DFT results

crystal; space group; method; theoretical band gap, with any spin-orbit shift, less the depth of the self-trapped hole's level [eV]
MgZn2Mo2O9; P21/m; derived from HSE06, and from the study of self-trapping (r2SCAN, with the carrier's self-interaction removed), with any spin-orbit correction; 3.77
(C₆H₈ON₅)(NO₃); P1̄, #2; derived from HSE06, and from the study of self-trapping (r2SCAN+rVV10, with the carrier's self-interaction removed), with any spin-orbit correction; 3.24